First-principles data

Task: estimate the r2SCAN result for Ho3Rh2Si3 (Cmcm).
Answer: bulk modulus B0 121 GPa

Q: What does r2SCAN give for the (100) surface of SrLaMg2O3F3 (Pmc21)?
A: The ionization energy is 3.80 eV.

Task: estimate the HSE06 result for DyIn3O6 (I2_12_12_1) (remark: 4f levels left out).
Answer: theoretical minimum vertical gap between the valence and conduction bands 3.15 eV and theoretical energy gap including spin-orbit interaction 3.12 eV

Task: estimate the a learned potential (on structures that it relaxed and DFT didn't) result for NiHfO3 (R3c) (ion: O, by: vacancy, directions: 3).
Answer: O vacancy migration barrier for 3D diffusion (machine-learning potential) 1.06 eV

Q: What does r2SCAN give for Pt4Bi3Sb5 (Pm)?
A: The shear elastic modulus is 46 GPa and the elastic modulus is 121 GPa.

Task: estimate the r2SCAN result for half-Heusler titanium cobalt antimonide.
Answer: cell volume per atom 16.7 Å^3/atom

Task: estimate the r2SCAN result for Mg7Ge9O24 (P2).
Answer: magnetization M 0.00 Bohr magnetons per atom

Q: What does r2SCAN give for Y6RhSe5 (C2/m)?
A: The shear elastic modulus is 41 GPa and the elastic modulus is 101 GPa.

Q: What does r2SCAN give for the (001) surface of Zr4BN (P-4m2)?
A: The specific surface energy is 1.63 J/m^2.

Q: What does r2SCAN give for RhCu7Al6 (R-3m)?
A: The bulk modulus B0 is 151 GPa.

Q: What does r2SCAN give for BaLa9Ge2S8 (Pmma)?
A: The surface energy γ of the lowest-energy face in its most stable termination is 0.31 J/m^2 and the Φ (lowest-energy face, lowest-energy termination) is 1.20 eV.

Q: What does r2SCAN give for MnAlSi (P4/nmm)?
A: The cell volume per atom is 13.9 Å^3/atom.

Q: What does r2SCAN give for Co3Ir4Al (P4/mmm)?
A: The bulk modulus B0 is 252 GPa.

Q: What does r2SCAN give for K2Ni9B6 (R-3c)?
A: The magnetization M is 0.00 Bohr magnetons per atom.

Q: What does r2SCAN give for MgAl6GeP8 (Pmn2_1)?
A: The formation enthalpy is -0.65 eV per atom.

Task: estimate the a learned potential, on a structure that the potential relaxed and DFT didn't result for Cs3NaTa4N8 (P1).
Answer: V_MLIP (MLIP-relaxed geometry, not DFT-relaxed) 19.75 Å^3/atom, MLFF formation energy E_form of the MLFF-optimised structure without DFT re-optimisation -0.907 eV per atom and ΔE_MLIP vs. competing phases (MLIP-relaxed, not DFT-relaxed) 47 meV per atom

Task: estimate the r2SCAN result for NaCu3Ge4O12 (Im-3) (remark: the magnetic order is undecided).
Answer: magnetization M 0.10 Bohr magnetons per atom

Task: estimate the r2SCAN+U result for MnUO4 (Imma).
Answer: OER overpotential 0.90 V, free energy change from *OH to *O 2.13 eV, Gibbs free energy of OH adsorption 1.20 eV and absolute deviation of ΔG_O − ΔG_OH from 1.6 eV 0.53 eV

Q: What does r2SCAN give for ThPI (R-3m)?
A: The cell volume per atom is 35.9 Å^3/atom.

Q: What does r2SCAN give for Ni2Cu5Sn4Sb4 (P-3m1)?
A: The signed distance to the hull of all other phases (positive above) is 47 meV per atom and the N(EF) is 0.39 per eV per atom.

Task: estimate the r2SCAN with spin-orbit coupling result for GaB4As5 (I-4).
Answer: spin-orbit split-off energy ΔSO (r2SCAN) 0.257 eV, r²SCAN spin-splitting energy ΔE at the VBM 0.000 meV, VBM k-linear spin-splitting strength (r2SCAN+SOC) 0.00 eV Å, Rashba contribution to the spin texture at the valence band edge (r2SCAN) 0.00 % and conduction-band-edge spin splitting calculated with r²SCAN 1 meV

Task: estimate the r2SCAN result for ThTiO4 (I4_1/amd).
Answer: formation enthalpy -3.73 eV per atom

Q: What does r2SCAN give for CoRhGa2 (Fm-3m) (nonmagnetic calculation)?
A: The formation enthalpy is -0.40 eV per atom.

Q: What does r2SCAN give for Hf2GaSb3 (P-4m2)?
A: The shear elastic modulus is 66 GPa and the elastic modulus is 163 GPa.